compound & case & theory & remark & result \\
\hline
regular bond between two silicon atoms near the Si(001)/Si$_4$O$_5$N$_2$ interface & 1.0 Å into the Si from interface 1, total charge 0, reaction: among the atoms of Si-Si + HCl, a step that breaks Si-Si and Cl-H and forms Si-H, Si-Cl and Si-H & RPBE + transition-state theory with a kT/h prefactor & one path at one site in one model; a more direct path may be much lower; not checked against measurements & lg(k$_f$/s⁻¹), ZPE-corrected, at 125 °C -3.4; lg(k$_f$/s⁻¹), ZPE-corrected, at 400 °C 3.5; log10 of the reverse-reaction rate per second with zero-point vibrational energy correction, 125 °C 4.1; log10 of the reverse-reaction rate per second with zero-point vibrational energy correction, 400 °C 8.0 \\
missing O atom near the interface of SiO$_2$ with 4H-SiC(11-20) & 0.0 Å into the amorphous SiO2 from interface 1, total charge 0, reaction: Si-Si + H2 → Si-H + H-Si & HISS + transition-state theory with a kT/h prefactor & one path at one site in one model; may include a change elsewhere in the stack; the reactants have a lower arrangement; not checked against measurements & lg(k$_f$/s⁻¹), ZPE-corrected, at 125 °C -12.8; lg(k$_f$/s⁻¹), ZPE-corrected, at 400 °C -2.0 \\
intact Hf–O bond near the amorphous HfO$_2$/amorphous SiO$_2$ interface & 2.1 Å into the amorphous HfO2 from interface 1, total charge 0, reaction: among the atoms of Hf-O + H2O, a step that breaks Hf-O, Hf-O, Hf-O and O-H and forms Hf-O, Hf-O, Hf-O, Hf-O, Hf-O and O-H & RPBE + transition-state theory with a kT/h prefactor & one path at one site in one model; a more direct path may be much lower; not checked against measurements & lg(k$_f$/s⁻¹), ZPE-corrected, at 125 °C -10.5; lg(k$_f$/s⁻¹), ZPE-corrected, at 400 °C -0.7; log10 of the reverse-reaction rate per second with zero-point vibrational energy correction, 125 °C 9.5; log10 of the reverse-reaction rate per second with zero-point vibrational energy correction, 400 °C 11.1 \\
near-interface Si dangling bond (back bonds: 2 Si, 1 O) in a Hf$_{0.5}$Zr$_{0.5}$O$_2$/SiO$_2$/Si(001) stack & 0.6 Å into the Si from interface 1, the upper (001) face of Si against SiO2, total charge 0, reaction: Si• + H2 → Si-H + H & HSE06 + transition-state theory with a kT/h prefactor & one path at one site in one model; the released atom ends up bonded, not free; this method missed its lab check & lg(k$_f$/s⁻¹), ZPE-corrected, at 125 °C 3.3; lg(k$_f$/s⁻¹), ZPE-corrected, at 400 °C 7.4; log10 of the reverse-reaction rate per second with zero-point vibrational energy correction, 125 °C 5.5; log10 of the reverse-reaction rate per second with zero-point vibrational energy correction, 400 °C 8.8 \\
DB_Si (Ge2Si back-bond configuration) near the Si$_{0.75}$Ge$_{0.25}$(001)/SiO$_2$/HfO$_2$ interface (Si$_{0.75}$Ge$_{0.25}$ at the in-plane lattice constant of Si) & 0.6 Å into the Si0.75Ge0.25 from interface 4, the lower (001) face of Si0.75Ge0.25 against SiO2, total charge 0, reaction: Si• + HF → Si-F + H & r²SCAN+rVV10 + transition-state theory with a kT/h prefactor & one path at one site in one model; a route with other bond changes is lower; the released atom ends up bonded, not free; not checked against measurements & lg(k$_f$/s⁻¹), ZPE-corrected, at 125 °C -3.8; lg(k$_f$/s⁻¹), ZPE-corrected, at 400 °C 3.3; log10 of the reverse-reaction rate per second with zero-point vibrational energy correction, 125 °C -6.7; log10 of the reverse-reaction rate per second with zero-point vibrational energy correction, 400 °C 1.5 \\
a Si dangling bond (backed by three Si) near the interface of HfO2/SiO2 on Si(001) & 0.6 Å into the Si from interface 4, the lower (001) face of Si against SiO2, total charge 0, reaction: Si• + HF → Si-F + H & HSE06 + transition-state theory with a kT/h prefactor & one path at one site in one model; the released atom ends up bonded, not free; the reactants have a lower arrangement; not checked against measurements & lg(k$_f$/s⁻¹), ZPE-corrected, at 125 °C -2.2; lg(k$_f$/s⁻¹), ZPE-corrected, at 400 °C 4.2 \\
Si₂Ge≡Ge• centre near the SiO$_2$/relaxed Si$_{0.25}$Ge$_{0.75}$(001) interface & 0.9 Å into the Si0.25Ge0.75 from interface 1, total charge 0, reaction: Ge-H → bare Ge + H in a nearby bond & RPBE + transition-state theory with a kT/h prefactor & one path at one site in one model; the same calculation in HSE06 missed its lab check & lg(k$_f$/s⁻¹), ZPE-corrected, at 125 °C -10.5; lg(k$_f$/s⁻¹), ZPE-corrected, at 400 °C -0.7 \\
oxygen vacancy (V_O) in the vicinity of the SiO$_2$/Si(001) interface & 0.0 Å into the Si from interface 1, total charge 0, reaction: Si-Si + H2 → Si-H + H-Si & HSE06 + transition-state theory with a kT/h prefactor & one path at one site in one model; the reactants have a lower arrangement; not checked against measurements & lg(k$_f$/s⁻¹), ZPE-corrected, at 125 °C -5.1; lg(k$_f$/s⁻¹), ZPE-corrected, at 400 °C 2.5 \\